DFT results

C14 YMg2(11-23) (P63/mmc, hexagonal) was studied in DFT (r2SCAN), where its surface energy equals 1.04 J/m^2.
The (110) surface plane of zirconium vanadium carbide (ZrV2C) (Cmmm, orthorhombic) was studied in r2SCAN+rVV10, where its surface energy equals 2.68 J/m^2.
Within DFT (r2SCAN), the (111) surface of Sr2BiO4 (Pbam) is found to have a surface energy of 0.66 J/m^2.
The (01-1) surface plane of Mn6Fe7 intermetallic (P-1, triclinic) was studied in DFT (r2SCAN), where its surface energy equals 2.17 J/m^2.